| Crystal | Symmetry | Theory | Lowest q = 0 optical phonon frequency ν_opt (minus sign if imaginary) [cm-1] |
|---|---|---|---|
| NbAsS | Immm | r²SCAN | 40.17 |